Calculated properties

| crystal | space group | case | functional | result | experimental value |
|---|---|---|---|---|---|
| CuNiAl (100) | I4mm | 4.4 Å film | DFT (PBEsol) | workfunction 4.49 eV | - |
| triclinic KIO3 | P1 | - | PBE0 | calculated widest gap in the density of states around E_F 4.652 eV; calculated energy gap between occupied and unoccupied states 4.652 eV | optical gap = 4.02 eV (single crystal, 298 K, optical absorption edge) |
| Ge3Si3N8 | R3 | Al at the Si position, 1 in 6 | DFT (PBEsol) | energy of substitution 0.95 eV | - |
| CoPd (11-20) | P-6m2 | 6.6 Å film | DFT (PBEsol) | mean NN distance 2.421 Å; z_max − z_min of the slab's atomic positions 5.454 Å; shortest interatomic distance 2.291 Å | - |
| TiNbO4 (100) | Cmmm | 9.9 Å film | DFT (PBEsol) | density of electronic states g(E) within roughly 0.2 eV on either side of the Fermi level 0.442 states/eV per atom | - |
| Hf8BN3O4 | R-3m | - | MACE-MPA-0 (machine-learned potential) | E_form -2.04 eV per atom | - |
| Li2CN2 (100) | I4/mmm | 5.6 Å film | MACE-MPA-0 (machine-learned potential) | surface formation energy 0.49 J/m2 | - |
| θ-Al2Cu | I4/mcm | (100) surface, 11.9 Å film | EAM (force field) | surface formation energy 1.10 J/m2 | - |